DFT results

When Li3LaN2 (P-3m1, no. 164) is calculated with HSE, the calculated smallest valence-to-conduction band separation at the same k-point is 2.35 eV.
We ran HSE on Sn4B2O11 (P2, no. 3) and found that its calculated smallest valence-to-conduction band separation at the same k-point is 2.81 eV and its calculated E_g^SOC is 2.78 eV.